Computed values

| compound | system | theory | remark | result |
|---|---|---|---|---|
| Si3Ge (P-4m2) doped with thallium to 7.5×10²⁰ cm⁻³ (2.08% of the silicon sites) | ordered alloy, neutral dopant supercell, mm2 site bonded to 2 Si and 2 Ge, cell not relaxed after doping (undoped r2SCAN lattice), no spin-orbit | LAK on r²SCAN geometries | the same calculation in HSE06 missed its lab check; another form is close in energy, and other methods may prefer it | optical effective mass of the undoped host at the same hole concentration in the rigid-band approximation 0.359 mₑ; rigid-band unscreened plasma energy of the pristine host at equal hole density 1.70 eV |
| GaAlAs2 (P-4m2) doped with sulfur to 3.4×10²⁰ cm⁻³ (1.56% of the arsenic sites) | ordered-alloy model without spin-orbit coupling, periodic arrangement of neutral dopant atoms, undoped bulk r2SCAN cell dimensions | TASK on r²SCAN geometries | the same calculation in HSE06 missed its lab check; the sampled k-points may miss some valleys | Drude effective mass of the pure host with as many conduction electrons on a homogeneous positive background 0.281 mₑ; bare free-carrier plasmon energy of the impurity-free host with the same number of added electrons in jellium 1.30 eV |